Simulation summary

Cu2CdGeTeS3 (Cm, #8)
functional: r2SCAN
max. thickness-shear k²: 1.0 %
max. e31,f (clamped film): 0.20 C m⁻²
maximum thin-film energy harvesting figure of merit: 0.4 GPa